{"compound": "Co₄Fe₃Zn", "space_group": "P4/mmm", "system": "copper dissolved at low concentration", "method": "r2SCAN", "binding energy between a vacancy and a solute Cu atom [eV]": 0.07}